hybrid DFT (HSE06) predicts that TiVRuSn intermetallic in F-43m has a net spin moment of 0.8 μB per atom.

hybrid DFT (HSE06) gives the (10-10) surface plane of Nb2CoNi3 intermetallic in P63/mmc (d_slab = 8.2 Å) a net spin moment of 0.8 μB per atom.

DFT (r2SCAN) gives the (010) surface of V3Se4 in C2/m (8.3 Å film) (remark: not the ground state; doubtful: this method may have relaxed the cell to another structure than the given one) a net spin moment of 0.9 μB per atom.

HISS predicts that the (10-10) surface plane of beta1-potassium hexafluorouranate(IV) (d_slab = 22.7 Å) has a net spin moment of 0.2 μB per atom.

HSE12s predicts that the (1 0 0) surface plane of Co3PtPd2 intermetallic in C2/m (d_slab = 21.9 Å) has a net spin moment of 1.3 μB per atom.

hybrid DFT (HSE06) predicts that the (1 0 0) surface plane of Sc2MnRh3 intermetallic in Cmmm (d_slab = 6.5 Å) has a net spin moment of 0.8 μB per atom.

DFT (LDA) predicts that the iridium palladium cobalt silicide IrPdCo2Si2 in P4mm has a net spin moment of 0.0 μB per atom.

DFT (r2SCAN) gives the (11-20) surface plane of barium ruthenium platinum oxide BaRuPtO6 in P312 (d_slab = 10.5 Å) a net spin moment of 0.1 μB per atom.